OFR2 run on Ta3Nb2Ge in Cmmm (remark: doubtful: it includes the strain energy of another functional's geometry) finished: mixing energy relative to Nb5Ge and Ta5Ge in the Cmmm structure = 3.271 meV per atom